Calculated properties

Formula	System	Functional	Remark	Core-level Mo 3d5/2 binding energy (from the Fermi level, calibrated to one measured line) [eV]	Core-level Mo 3d5/2 binding-energy shift (relative to the substrate's own line) [eV]
Mo(110), with half a layer of O in threefold hollows (2×1)	surface Mo atom (bonded to O and 10 Mo, and to C of the adsorbate; 1.0 Å below the adsorbate-free surface's top heavy atom) beside reacted AlEt3 (split into C4H10Al (on O) and C2H5 (on Mo)), coverage 0.89 per nm²	PBEsol ΔSCF on r2SCAN+rVV10 geometries	its lab check passed, but had no case like this; other products may be lower	228.12	0.22